{"formula": "amorphous Si88La12 oxide", "xc": "r2SCAN", "remark": "a learned potential made the glass", "form. energy [eV/atom]": -3.006}
{"formula": "amorphous (SiO2)0.833(La2O3)0.111(TiO2)0.056", "xc": "r2SCAN", "remark": "a learned potential made the glass", "form. energy [eV/atom]": -3.093}
{"formula": "amorphous Ge29.5As20Se50.5", "xc": "r²SCAN+D3", "remark": "a learned potential made the glass", "form. energy [eV/atom]": -0.0988}
{"formula": "amorphous Ge40Se42S18", "xc": "r²SCAN+D3", "remark": "a learned potential made the glass", "form. energy [eV/atom]": -0.196}